Calculated properties

* free-standing (101) slab of polar orthorhombic (Pca21) ZrO2 with 8 cation layers, c is the polar axis, O adatoms bound as peroxide, 1 per 37 Å² on each surface: r2SCAN+rVV10 (remark: not checked against measurements; it may have no barrier to the lower form; only metastable) change from the bulk in the spacing between cation layers 1 and 2 (counted from the polarization's positive face) -4.6 %, change from the bulk in the spacing between cation layers 2 and 3 (counted from the polarization's positive face) 3.8 %, change from the bulk in the spacing between cation layers 3 and 4 (counted from the polarization's positive face) 2.5 %, change from the bulk in the spacing between cation layers 4 and 5 (counted from the polarization's positive face) 0.4 %, change from the bulk in the spacing between cation layers 5 and 6 (counted from the polarization's positive face) 3.0 %, change from the bulk in the spacing between cation layers 6 and 7 (counted from the polarization's positive face) 6.2 %
* t-Hf0.5Zr0.5O2 (100) slab in vacuum (P42/nmc, 3 cation layers), indices in the a, b, c = 3.6, 3.6, 5.2 Å setting, Hf/Zr alternating plane by plane, adsorbate-free: r2SCAN+rVV10 (remark: this method missed its lab check; the film left that phase as it relaxed, and what it became depends on the search) change from the bulk in the spacing between cation layers 1 and 2 (counted from the face with the higher vacuum level) -9.9 %, change from the bulk in the spacing between cation layers 2 and 3 (counted from the face with the higher vacuum level) -5.1 %